First-principles data

tetragonal TaZnAl2 (P4/mmm), Mo-for-Ta substitution (Mo_Ta), 1 out of 8 by LDA (remark: doubtful: it includes the strain energy of another functional's geometry) => energy of substitution 0.34 eV
orthorhombic Ta2O5 (Pmmn), Mn-for-Ta substitution (Mn_Ta), dopant: Mn, 25% by PBE0 => calculated largest spacing between adjacent energy levels near the Fermi level 1.784 eV, calculated gap between the highest occupied and lowest unoccupied levels 1.784 eV, cell spin magnetic moment 2 μB, maximum spin magnetic moment on a single atom 2.823 μB [measured: undoped Ta2O5 (phase not stated): band gap 4.0 eV (approximate)]
rhombohedral KBiSe2(11-20) (R3m), 6.3 Å thick by PBEsol+D3(BJ) => electron affinity 3.20 eV
LaCrSe3 (Pnma), (010) surface, 3.9 Å film by PBEsol => net magnetic moment μ 0.60 μB per atom
triclinic Mo2Al2B7C (P1), dopant pair: middle by SG4 => electronic DOS in a window of about ±0.4 eV centered on the Fermi energy 0.269 states/eV per atom
orthorhombic LaAl4 (Immm), Hf-for-La substitution (Hf_La), 1 out of 5 by HSE06 => electronic DOS in a window of about ±0.4 eV centered on the Fermi energy 0.432 states/eV per atom
hexagonal Sc2S (P6_3mc), N-for-S substitution (N_S), 1 out of 8 by WC (remark: doubtful: it includes the strain energy of another functional's geometry) => energy of substitution -0.12 eV
orthorhombic Mg2Pt4Al3Ga (Pmm2) by r2SCAN => electronic DOS in a window of about ±0.4 eV centered on the Fermi energy 0.383 states/eV per atom, enthalpy of mixing ΔH_mix from the Pmmn end members MgPt2Ga2 and MgPt2Al2 -1.648 meV per atom
Sc2Al3Ge2, thin film exposing the (100) face, roughly 10 angstroms thick, using the ordered phase's crystallographic axes, outermost aluminum atoms replaced by indium by WC => workfunction 4.08 eV
monoclinic Pb3Se2Te(110) (P2/m), 3.8 Å thick by PBEsol => surface energy 0.50 J/m^2
tetragonal Fe3Co4(101) (I4/mmm), 8.3 Å thick by r2SCAN => net magnetic moment μ 2.32 μB per atom
Hf2SSe3, neutral missing Se atom (V_Se) (site 2 of 3) in a sheet, cell size N_atoms = 36 by PBEsol (remark: doubtful) => cell spin magnetic moment 0.330 μB, maximum spin magnetic moment on a single atom 0.038 μB